First-principles data

crystal & space group & experiment & method & remark & result \\
\hline
Im-3m Li(100) on P-6m2 ZrTe(10-10) & - & - & r2SCAN+rVV10 & - & work of separation 0.983 J m⁻²; shortest film–substrate distance 2.62 Å; contact potential across the interface -1.56 eV \\
Sc$_2$Ti$_2$O$_7$ on top of 4H-SiC & - & - & r2SCAN with hybrid band edges & a learned potential made the glass; this method failed a lab check: barrier for electrons & conduction band offset (Sc$_2$Ti$_2$O$_7$ relative to 4H-SiC) -0.204 eV \\
Ir(111)/CaI$_2$(0001) stack & - & - & r2SCAN+rVV10 & this method failed a lab check: work of separation & work of separation 0.378 J m⁻² \\
zinc-blende InP & F-43m & hole mass = 0.4 m_e (sphalerite) & HSE06 with spin-orbit coupling where it matters, averaged at 300 K, over all directions & - & average hole effective mass (HSE06) 0.54 m0 \\